Computed values

Q: What does DFT-r2SCAN give for Ir3Ti4W (space group Im-3m, #229)?
A: The density ρ is 13.18 g cm⁻³, the energy relative to competing phases is 9 meV per atom, the cohesive energy is 6.80 eV atom⁻¹ and the electronic DOS g(EF) is 0.60 per eV per atom.

Q: What does DFT-r2SCAN give for Bi3O7V (space group P-1, #2)?
A: The density ρ is 7.63 g cm⁻³, the energy relative to competing phases is -18 meV per atom and the cohesive energy is 4.62 eV atom⁻¹.